First-principles data

Q: What does EAM (force field) give for NiMo [P-6m2] (remark: without LO-TO splitting)?
A: The maximum zone-center phonon frequency (no LO-TO splitting) is 236 cm^-1.

Task: estimate the MACE-MPA-0+D3(BJ) (machine-learned potential) result for WMo3S8 [Imm2, No. 44] (-1% biaxial strain in the (010) plane).
Answer: average volume per atom 17.6 Å^3/atom